Crystal & System & Functional & Remark & Initial-state Bader charge of Hf (no core hole) [e] & Atoms-in-molecules (AIM) charge on Hf with the core vacancy present and its charge counted [e] \\
\hline
bare, unpassivated (001) surface of the monoclinic polymorph of HfO$_2$ & surface Hf atom (bonded to 4 O, and to Cl of the adsorbate; 0.8 Å below the adsorbate-free surface's top heavy atom) beside reacted HCl (split into Cl (on Hf) and H (on O)), θ = 0.95 nm⁻² & r2SCAN on r2SCAN+rVV10 geometries & the surface is metastable, as it has a lower form; other products may be lower & 2.51 & 2.64 \\